When oxygen vacancy near the interface of germanium (111) with GeO2 (distance to interface 1 = 0.6 Å, in a-GeO2, Ge coordination number 2) is calculated with HISS (remark: one site in one model; one charge is only metastable; not converged with the cell's size; the same calculation in HSE06 missed its lab check), the ε(+2/+1) − E_VBM, Ge is -0.29 eV and the ε(+2/0) − E_VBM, Ge is -0.75 eV.
We ran HSE06 on interstitial H near the SiO2/Ge(001) interface (4.2 Å into the Ge from interface 2, bonded to 2 Ge at charge +1, bonded to 1 Ge at charge -1) (remark: one site in one model; its depth differs with its charge; this method missed its lab check) and found that its ε(+1/0) − E_VBM, Ge is 0.40 eV, its CTL (+1/0) depth below the Ge CBM is 0.26 eV, its ε(+1/0) − E_VBM, a-SiO2 is 4.16 eV, its trap level (+1/0) below EC of a-SiO2 is 3.32 eV, its ε(0/-1) − E_VBM, Ge is 0.41 eV and its CTL (0/-1) depth below the Ge CBM is 0.26 eV.
We ran r2SCAN on dangling bond on a Ge atom bonded to three Ge, with added OH, near the interface of HfO2 on Ge(001) (0.6 Å deep in Ge, interface 2, bottom Ge(001)/HfO2 interface) (remark: one site in one model; one charge is only metastable; a lower structure may be missing; the passivant also bonds to other atoms; the passivant doesn't stay bonded at the defect; the defect moves or rebonds away from this site; a nearby site is lower; a lower state of another sort isn't counted; its depth differs with its charge; the same calculation in HSE06 missed its lab check) and found that its ε(0/-2) − E_VBM, Ge is 0.92 eV.